Calculated properties

At the DFT (PBEsol) level, trigonal CoRh7Ru6 [P3m1, trigonal] shows a net magnetization of 0.11 Bohr magnetons per atom.

At the r2SCAN meta-GGA level, orthorhombic Fe4MgCaO8 [Pmn2_1, orthorhombic] shows a net magnetization of 0.00 Bohr magnetons per atom.

At the PBE+U level, trigonal GeFe4O7 [P3, trigonal] shows a net magnetization of 0.08 Bohr magnetons per atom.

When Ni (bcc, Im-3m) is measured, the saturation moment per atom is 0.52 μB (film, grown on GaAs(100), thickness up to 3.5 nm). According to revPBE, Ni [Im-3m] has a net magnetization of 0.55 Bohr magnetons per atom.